CoNiAl2 in Pmc21
functional: DFT-PBEsol
ΔE_f: -0.48 eV/atom

ZrTiFe2H2 in Amm2, #38
functional: DFT-PBE
ΔE_f: -0.20 eV/atom

CdZn2S2Se in P3m1, #156
functional: PBE+D3(BJ)
remark: doubtful: it includes the strain energy of another functional's geometry
ΔE_f: -0.71 eV/atom

Li8Ge2SO7 in Pm, #6
functional: DFT-PBE
ΔE_f: -1.85 eV/atom